First-principles data

DFT-HSE06 predicts that substitutional molybdenum on the zirconium site in monoclinic O2Zr (No. 14) (charge -1, spin 3/2, about C1 symmetry, nucleus: O with 3 Zr at 2.09 to 2.16 Å, 2.73 Å from the atom with the most spin) has a principal ¹⁷O hyperfine value (smallest in size) of -8.95 MHz, a principal ¹⁷O hyperfine value (middle in size) of -9.19 MHz, a principal ¹⁷O hyperfine value (largest in size) of -14.0 MHz and a core-polarization part of the isotropic ¹⁷O hyperfine coupling of 1.13 MHz.
DFT-HSE06 predicts that a nitrogen interstitial adjacent to substitutional tin on the hafnium site in m-HfO2 (charge +2, spin 1/2, about C1 symmetry, nucleus: O with 1 N at 1.34 Å and 2 Hf at 2.19 to 2.26 Å, 1.34 Å from the atom with the most spin) has a principal ¹⁷O hyperfine value (smallest in size) of 9.10 MHz, a principal ¹⁷O hyperfine value (middle in size) of 11.4 MHz, a principal ¹⁷O hyperfine value (largest in size) of -75.2 MHz and a core-polarization part of the isotropic ¹⁷O hyperfine coupling of 21.4 MHz.